DFT results

At the HSE06-D3(BJ)//r2SCAN+rVV10 level, the reaction Zr* + 4 F* + 2 Sn(acac)2(g) → Zr vacancy + ZrF2(acac)2(g) + 2 SnF(acac)(g) at a top Zr atom (originally bonded to 6 F) on amorphous ZrF4 (1.39 nm² cell) (remark: r2SCAN+rVV10 missed its lab check on which materials etch; one site of one small amorphous model) shows an energy of the overall reaction per atom removed of 1.85 eV.